Calculated properties

Compound & Space group & System & Theory & Remark & Result \\
\hline
rock-salt InN & Fm$\bar{3}$m & fixed HfN cell & GGA-PBEsol & doubtful: two programs disagree under PBEsol & ν$_{H}$ 0.288; polycrystalline longitudinal elastic wave velocity v$_{l}$ 7.078 km/s \\
rhombohedral VMo$_{5}$ZrN$_{7}$ & R3m & - & r²SCAN & doubtful & formation enthalpy -0.54 eV/atom \\
tetragonal Y$_{2}$ScAlN$_{4}$ & I$\bar{4}$m2 & - & TPSS & doubtful: it includes the strain energy of another functional's geometry & formation enthalpy -1.53 eV/atom \\
cubic CrMn$_{2}$Co & Fm$\bar{3}$m & +2.4% equibiaxial strain in (110) & r²SCAN & - & ⟨σ$_{∥}$⟩ (tension positive) 2.334 GPa \\
rhombohedral ordered AlAs$_{0.375}$Sb$_{0.625}$ & R3m & R3m chemical order, 38% hetero-pairs & GGA-PBEsol & - & total energy with respect to the R3m configuration with 25% unlike-atom pairs 0.899 meV per atom \\
AgHg2GaS2Se2 & Cm & - & HSE06 & - & calculated lowest direct bandgap 0.680 eV \\
orthorhombic GeO & Pmma & - & HSE06+D3(BJ) & doubtful & calculated lowest direct bandgap 0.997 eV \\
tetragonal SnH$_{8}$ & I$\bar{4}$m2 & P = 1 GPa & rev-vdW-DF2 & doubtful: two programs disagree under rev-vdW-DF2 & volume per atom 11.7 A^3/atom \\